First-principles data

[mTASK] triclinic CsSiS3 in P-1, No. 2, +1.5% uniaxial strain along [100], other dimensions held: theoretical smallest direct gap = 3.984 eV
[HISS] trigonal GaAlNP in P3m1, No. 156: theoretical smallest direct gap = 0.562 eV
[HSE06+D3(BJ)] monoclinic W2TiS5Te in Cm, No. 8: theoretical smallest direct gap = 0.768 eV
[GW (G₀W₀@r2SCAN)] monoclinic MgZn5CdS7 in Cm, No. 8: theoretical smallest direct gap = 3.355 eV
[TASK] triclinic CdZnSi2SbP3 in P1, No. 1, at 8 GPa: theoretical smallest direct gap = 1.513 eV
[DFT (LDA)] tetragonal BaMgAsBr in P4/nmm, No. 129: theoretical smallest direct gap = 1.226 eV
[DFT (LDA)] hexagonal AgAuAl2O4 in P-6m2, No. 187, +2% uniaxial strain along [0001]: theoretical smallest direct gap = 1.876 eV
[r2SCAN+D3(BJ)-ATM+SOC] β-AuSe in C2/m, No. 12, +1% uniaxial strain along [001] (remark: doubtful: the gap is so narrow that the bands may be crossed or inverted): theoretical smallest direct gap = 1.053 eV
[AM05] rhombohedral Pb4SnSTe4 in R-3m, No. 166: theoretical smallest direct gap = 0.388 eV
[B3LYP] Al2PSb in P-4m2, -2% biaxial strain in the (110) plane: theoretical smallest direct gap = 1.800 eV
[v2-sregTM] rhombohedral As2SSe2 in R-3m, No. 166, -1.5% biaxial strain in the (0001) plane: theoretical smallest direct gap = 0.593 eV
[GW (G₀W₀@HSE06)] trigonal Be3CdZn2S6 in P3m1, No. 156: theoretical smallest direct gap = 3.480 eV
[DFT-HSE06] rhombohedral LaInS2 in R-3m, No. 166: theoretical smallest direct gap = 2.751 eV, hole mass (harmonic mean over directions) = 0.348 m_e
[DFT-HSE06] normal spinel MgAl2O4, -1% uniaxial strain along [110]: theoretical smallest direct gap = 7.203 eV
[M08-SO] SrCuAgSnSSe3 in P1: theoretical smallest direct gap = 3.848 eV
[GW (G₀W₀@r2SCAN)] trigonal Hg2Mg4SeTe5 in P3m1, No. 156, +0.8% uniaxial strain along [11-20]: theoretical smallest direct gap = 0.770 eV